Formula, Symmetry, Functional, Electronic density of states near the Fermi level (within about 0.4 eV) [states/eV per atom]
Ba₂PdO₃, No. 71, DFT (r2SCAN), 0.095
NbSnS₄, No. 164, LAK, 0.305